DFT results

Within HSE06 ΔSCF on r2SCAN+rVV10 geometries, a C atom (in C3H9OSi; bonded to 3 H and O) of the adsorbed product of the step O-SiMe3* + H2O2 → O-SiMe2(OMe)* + H2O (earlier: SiMe3(NMe2) binds at O-H and loses NMe2 as HNMe2) on silanol-terminated SiO2 (α-cristobalite, (101) face) with 4.9 single ≡Si–OH sites per nm² (at a coverage of 0.61/nm²) (remark: not checked against measurements; the product may have lower forms) is found to have a binding-energy offset of the C 1s XPS peak from that of C bonded to 3 H and one Si in gas-phase N-(trimethylsilyl)dimethylamine of 2.53 eV.